## rhombohedral MoTiN2 (R-3m)
PET-OMat-S (machine-learned potential) results
formation energy: -0.98 eV atom⁻¹

## LiSr2InSb2 (Pmn21)
PBEsol results
remark: doubtful: it includes the strain energy of another functional's geometry
formation energy: -0.73 eV atom⁻¹

## orthorhombic TiTaSi4 (Amm2)
PBEsol results
formation energy: -0.52 eV atom⁻¹

## orthorhombic Li2SrCdSb2 (Pmc21)
PBEsol results
formation energy: -0.66 eV atom⁻¹

## orthorhombic MnNi3Ge2 (Pnma)
PBE results
formation energy: -0.25 eV atom⁻¹

## rhombohedral BiInSe2Te (R3m)
PBE+D3 results
remark: doubtful: it includes the strain energy of another functional's geometry
formation energy: -0.37 eV atom⁻¹

## Rb2AgI3 (P-3m1)
r²SCAN results
formation energy: -1.31 eV atom⁻¹

## orthorhombic Ge2N2O (Cmc21)
PW91 results
remark: doubtful: it includes the strain energy of another functional's geometry
formation energy: -0.49 eV atom⁻¹

## trigonal Sr3SiSe (P3m1)
PBEsol results
formation energy: -0.89 eV atom⁻¹

## hexagonal Ta2NbC3 (P-6m2)
PBE results
formation energy: -0.23 eV atom⁻¹

## monoclinic TaPtNi2Si4 (Pm)
PET-OMat-S (machine-learned potential) results
formation energy: -0.34 eV atom⁻¹

## ZrGe2SiO8 (C2/m)
SevenNet-0 (machine-learned potential) results
formation energy: -2.24 eV atom⁻¹

## hexagonal NbWS4 (P-6m2)
r²SCAN+rVV10 results
remark: doubtful: it includes the strain energy of another functional's geometry
formation energy: -1.07 eV atom⁻¹

## hexagonal CrN (P63/mmc)
r²SCAN results
remark: doubtful: it includes the strain energy of another functional's geometry
formation energy: -0.49 eV atom⁻¹
experiment: CrN (Fm-3m): formation enthalpy = -123 kJ/mol (298 K)

## hexagonal TiO (P-6m2)
revPBE results
remark: doubtful: it includes the strain energy of another functional's geometry
formation energy: -2.24 eV atom⁻¹
experiment: TiO (phase not stated): formation enthalpy = -542.7 kJ/mol (298.15 K)

## CuPt-ordered In0.5Ga0.5As (R3m)
LDA results
formation energy: -0.24 eV atom⁻¹